Calculated properties

Crystal & Space group & Case & Theory & Remark & Result \\
\hline
Sm-type lithium & - & no grain boundaries, completely diffuse surface scattering, orientation average & RPBE + a Boltzmann size-effect model & not checked against measurements & 295 K resistivity of a square nanowire, 5 nm × 5 nm cross-section 28.8 μΩ-cm; 295 K resistivity of a square nanowire, 10 nm × 10 nm cross-section 19.0 μΩ-cm; 295 K resistivity of a square nanowire, 20 nm × 20 nm cross-section 14.1 μΩ-cm; 295 K resistivity of a square nanowire, 50 nm × 50 nm cross-section 11.2 μΩ-cm \\
lutetium germanide LuGe2 & No. 63 & single-crystalline, (110) top surface, I ∥ [001], specularity parameter p = 0 at all surfaces & r2SCAN + a Boltzmann size-effect model & not checked against measurements; its bulk resistivity comes from a calculation that missed its lab check & 295 K resistivity of a square nanowire, 5 nm × 5 nm cross-section 33.4 μΩ-cm; 295 K resistivity of a square nanowire, 10 nm × 10 nm cross-section 24.5 μΩ-cm; 295 K resistivity of a square nanowire, 20 nm × 20 nm cross-section 20.2 μΩ-cm \\
beta′-MgAg & - & no grain boundaries, completely diffuse surface scattering, orientation average & RPBE + a Boltzmann size-effect model & not checked against measurements; its bulk resistivity comes from a calculation that missed its lab check & 295 K resistivity of a square nanowire, 5 nm × 5 nm cross-section 22.6 μΩ-cm; 295 K resistivity of a square nanowire, 10 nm × 10 nm cross-section 13.3 μΩ-cm; 295 K resistivity of a square nanowire, 20 nm × 20 nm cross-section 8.55 μΩ-cm; 295 K resistivity of a square nanowire, 50 nm × 50 nm cross-section 5.68 μΩ-cm \\
LiAg2Ge & Fm-3m & averaged over orientations, single crystal with fully diffuse surfaces & r2SCAN + a Boltzmann size-effect model & not checked against measurements; its bulk resistivity comes from a calculation that missed its lab check; the phonons aren't converged & 295 K resistivity of a square nanowire, 5 nm × 5 nm cross-section 36.0 μΩ-cm; 295 K resistivity of a square nanowire, 10 nm × 10 nm cross-section 24.4 μΩ-cm; 295 K resistivity of a square nanowire, 20 nm × 20 nm cross-section 18.6 μΩ-cm; 295 K resistivity of a square nanowire, 50 nm × 50 nm cross-section 15.3 μΩ-cm \\
Pt2CuIn & P4/mmm & (110) top surface, current along [001], single crystal with fully diffuse surfaces & r2SCAN + a Boltzmann size-effect model & not checked against measurements; its bulk resistivity comes from a calculation that missed its lab check & 295 K resistivity of a square nanowire, 5 nm × 5 nm cross-section 23.1 μΩ-cm; 295 K resistivity of a square nanowire, 10 nm × 10 nm cross-section 14.3 μΩ-cm; 295 K resistivity of a square nanowire, 20 nm × 20 nm cross-section 9.73 μΩ-cm \\
4H-silver & No. 194 & single-crystalline, (11-20) top surface, I ∥ [1-100], specularity parameter p = 0 at all surfaces & r2SCAN + a Boltzmann size-effect model & not checked against measurements & 295 K resistivity of a square nanowire, 5 nm × 5 nm cross-section 21.8 μΩ-cm; 295 K resistivity of a square nanowire, 10 nm × 10 nm cross-section 11.8 μΩ-cm; 295 K resistivity of a square nanowire, 20 nm × 20 nm cross-section 6.75 μΩ-cm \\
cubic YSn3 & - & single-crystalline, (110) top surface, I ∥ [001], specularity parameter p = 0 at all surfaces & r2SCAN + a Boltzmann size-effect model & not checked against measurements; its bulk resistivity comes from a calculation that missed its lab check; the phonons aren't converged & 295 K resistivity of a square nanowire, 5 nm × 5 nm cross-section 47.4 μΩ-cm; 295 K resistivity of a square nanowire, 10 nm × 10 nm cross-section 37.3 μΩ-cm; 295 K resistivity of a square nanowire, 20 nm × 20 nm cross-section 32.4 μΩ-cm \\
dihafnium silicide (Hf2Si) & No. 140 & single-crystalline, (110) top surface, I ∥ [001], specularity parameter p = 0 at all surfaces & r2SCAN + a Boltzmann size-effect model & not checked against measurements; its bulk resistivity comes from a calculation that missed its lab check & 295 K resistivity of a square nanowire, 5 nm × 5 nm cross-section 27.0 μΩ-cm; 295 K resistivity of a square nanowire, 10 nm × 10 nm cross-section 20.1 μΩ-cm; 295 K resistivity of a square nanowire, 20 nm × 20 nm cross-section 16.6 μΩ-cm \\
Cu3Au-type HfRh3 & - & no grain boundaries, completely diffuse surface scattering, orientation average & RPBE + a Boltzmann size-effect model & not checked against measurements; its bulk resistivity comes from a calculation that missed its lab check & 295 K resistivity of a square nanowire, 5 nm × 5 nm cross-section 29.0 μΩ-cm; 295 K resistivity of a square nanowire, 10 nm × 10 nm cross-section 21.1 μΩ-cm; 295 K resistivity of a square nanowire, 20 nm × 20 nm cross-section 17.1 μΩ-cm; 295 K resistivity of a square nanowire, 50 nm × 50 nm cross-section 14.8 μΩ-cm \\
ScGe2 & Cmcm & (100) top surface, current in that plane and perpendicular to [001], single crystal with fully diffuse surfaces & r2SCAN + a Boltzmann size-effect model & not checked against measurements; its bulk resistivity comes from a calculation that missed its lab check & 295 K resistivity of a square nanowire, 5 nm × 5 nm cross-section 74.8 μΩ-cm; 295 K resistivity of a square nanowire, 10 nm × 10 nm cross-section 52.2 μΩ-cm; 295 K resistivity of a square nanowire, 20 nm × 20 nm cross-section 41.1 μΩ-cm \\
bcc niobium & - & no grain boundaries, completely diffuse surface scattering, orientation average & PBEsol + a Boltzmann size-effect model & not checked against measurements & 295 K resistivity of a square nanowire, 5 nm × 5 nm cross-section 23.3 μΩ-cm; 295 K resistivity of a square nanowire, 10 nm × 10 nm cross-section 19.4 μΩ-cm; 295 K resistivity of a square nanowire, 20 nm × 20 nm cross-section 17.5 μΩ-cm; 295 K resistivity of a square nanowire, 50 nm × 50 nm cross-section 16.5 μΩ-cm \\
breithauptite (nickel antimonide) & No. 194 & no grain boundaries, completely diffuse surface scattering, orientation average & PBEsol + a Boltzmann size-effect model & not checked against measurements; its bulk resistivity comes from a calculation that missed its lab check & 295 K resistivity of a square nanowire, 5 nm × 5 nm cross-section 28.0 μΩ-cm; 295 K resistivity of a square nanowire, 10 nm × 10 nm cross-section 18.3 μΩ-cm; 295 K resistivity of a square nanowire, 20 nm × 20 nm cross-section 13.3 μΩ-cm; 295 K resistivity of a square nanowire, 50 nm × 50 nm cross-section 10.4 μΩ-cm \\
MoPt2 & Immm & (111) top surface, current in that plane and perpendicular to [1-10], single crystal with fully diffuse surfaces & PBEsol + a Boltzmann size-effect model & not checked against measurements; its bulk resistivity comes from a calculation that missed its lab check; the lattice has imaginary phonons at 295 K in one or more functionals & 295 K resistivity of a square nanowire, 5 nm × 5 nm cross-section 58.6 μΩ-cm; 295 K resistivity of a square nanowire, 10 nm × 10 nm cross-section 40.8 μΩ-cm; 295 K resistivity of a square nanowire, 20 nm × 20 nm cross-section 32.0 μΩ-cm \\
yttrium rhodium germanide Y2Rh3Ge & No. 166 & no grain boundaries, completely diffuse surface scattering, orientation average & RPBE + a Boltzmann size-effect model & not checked against measurements; its bulk resistivity comes from a calculation that missed its lab check & 295 K resistivity of a square nanowire, 5 nm × 5 nm cross-section 71.2 μΩ-cm; 295 K resistivity of a square nanowire, 10 nm × 10 nm cross-section 52.8 μΩ-cm; 295 K resistivity of a square nanowire, 20 nm × 20 nm cross-section 43.7 μΩ-cm; 295 K resistivity of a square nanowire, 50 nm × 50 nm cross-section 38.5 μΩ-cm \\
calcium silver germanide CaAg2Ge2 & No. 139 & single-crystalline, (110) top surface, I ∥ [1-10], specularity parameter p = 0 at all surfaces & r2SCAN + a Boltzmann size-effect model & not checked against measurements; its bulk resistivity comes from a calculation that missed its lab check & 295 K resistivity of a square nanowire, 5 nm × 5 nm cross-section 54.1 μΩ-cm; 295 K resistivity of a square nanowire, 10 nm × 10 nm cross-section 33.6 μΩ-cm; 295 K resistivity of a square nanowire, 20 nm × 20 nm cross-section 23.3 μΩ-cm \\
niobium tin carbide MAX phase & No. 194 & (0001) single crystal, in-plane transport perpendicular to [11-20], fully diffuse surface scattering (p = 0) & r2SCAN + a Boltzmann size-effect model & not checked against measurements; its bulk resistivity comes from a calculation that missed its lab check & 295 K resistivity of a square nanowire, 5 nm × 5 nm cross-section 28.0 μΩ-cm; 295 K resistivity of a square nanowire, 10 nm × 10 nm cross-section 21.2 μΩ-cm; 295 K resistivity of a square nanowire, 20 nm × 20 nm cross-section 17.6 μΩ-cm \\
vanadium (V) & No. 229 & (111) single crystal, in-plane transport perpendicular to [10-1], fully diffuse surface scattering (p = 0) & r2SCAN + a Boltzmann size-effect model & not checked against measurements; the mean free path is too short for Boltzmann transport to be reliable & 295 K resistivity of a square nanowire, 5 nm × 5 nm cross-section 35.9 μΩ-cm; 295 K resistivity of a square nanowire, 10 nm × 10 nm cross-section 32.5 μΩ-cm; 295 K resistivity of a square nanowire, 20 nm × 20 nm cross-section 31.0 μΩ-cm \\
CrB-type ZrAl & - & no grain boundaries, completely diffuse surface scattering, orientation average & RPBE + a Boltzmann size-effect model & not checked against measurements; its bulk resistivity comes from a calculation that missed its lab check & 295 K resistivity of a square nanowire, 5 nm × 5 nm cross-section 79.3 μΩ-cm; 295 K resistivity of a square nanowire, 10 nm × 10 nm cross-section 60.5 μΩ-cm; 295 K resistivity of a square nanowire, 20 nm × 20 nm cross-section 51.4 μΩ-cm; 295 K resistivity of a square nanowire, 50 nm × 50 nm cross-section 46.4 μΩ-cm \\
L12 NbRu3 & - & no grain boundaries, completely diffuse surface scattering, orientation average & PBEsol + a Boltzmann size-effect model & not checked against measurements; its bulk resistivity comes from a calculation that missed its lab check & 295 K resistivity of a square nanowire, 5 nm × 5 nm cross-section 22.1 μΩ-cm; 295 K resistivity of a square nanowire, 10 nm × 10 nm cross-section 17.0 μΩ-cm; 295 K resistivity of a square nanowire, 20 nm × 20 nm cross-section 14.4 μΩ-cm; 295 K resistivity of a square nanowire, 50 nm × 50 nm cross-section 12.9 μΩ-cm \\
δ-dinickel silicide & - & single-crystalline, (011) top surface, I ∥ [100], specularity parameter p = 0 at all surfaces & r2SCAN + a Boltzmann size-effect model & not checked against measurements; its bulk resistivity comes from a calculation that missed its lab check & 295 K resistivity of a square nanowire, 5 nm × 5 nm cross-section 35.2 μΩ-cm; 295 K resistivity of a square nanowire, 10 nm × 10 nm cross-section 26.5 μΩ-cm; 295 K resistivity of a square nanowire, 20 nm × 20 nm cross-section 21.9 μΩ-cm \\
φ-AgIn2 & I4/mcm & averaged over orientations, single crystal with fully diffuse surfaces & RPBE + a Boltzmann size-effect model & not checked against measurements; its bulk resistivity comes from a calculation that missed its lab check & 295 K resistivity of a square nanowire, 5 nm × 5 nm cross-section 36.7 μΩ-cm; 295 K resistivity of a square nanowire, 10 nm × 10 nm cross-section 26.1 μΩ-cm; 295 K resistivity of a square nanowire, 20 nm × 20 nm cross-section 20.9 μΩ-cm; 295 K resistivity of a square nanowire, 50 nm × 50 nm cross-section 17.9 μΩ-cm \\
Zr2Al intermetallic & No. 140 & single-crystalline, (001) top surface, I ∥ [100], specularity parameter p = 0 at all surfaces & r2SCAN + a Boltzmann size-effect model & not checked against measurements; its bulk resistivity comes from a calculation that missed its lab check & 295 K resistivity of a square nanowire, 5 nm × 5 nm cross-section 78.7 μΩ-cm; 295 K resistivity of a square nanowire, 10 nm × 10 nm cross-section 64.8 μΩ-cm; 295 K resistivity of a square nanowire, 20 nm × 20 nm cross-section 58.2 μΩ-cm \\
lutetium nickel silicide LuNi2Si2 & No. 139 & single-crystalline, (111) top surface, I ∥ [1-10], specularity parameter p = 0 at all surfaces & r2SCAN + a Boltzmann size-effect model & not checked against measurements; its bulk resistivity comes from a calculation that missed its lab check & 295 K resistivity of a square nanowire, 5 nm × 5 nm cross-section 41.2 μΩ-cm; 295 K resistivity of a square nanowire, 10 nm × 10 nm cross-section 31.2 μΩ-cm; 295 K resistivity of a square nanowire, 20 nm × 20 nm cross-section 25.9 μΩ-cm \\
MgZn2-type ScRu2 & - & (0001) single crystal, in-plane transport perpendicular to [11-20], fully diffuse surface scattering (p = 0) & r2SCAN + a Boltzmann size-effect model & not checked against measurements; its bulk resistivity comes from a calculation that missed its lab check & 295 K resistivity of a square nanowire, 5 nm × 5 nm cross-section 101 μΩ-cm; 295 K resistivity of a square nanowire, 10 nm × 10 nm cross-section 86.9 μΩ-cm; 295 K resistivity of a square nanowire, 20 nm × 20 nm cross-section 80.3 μΩ-cm \\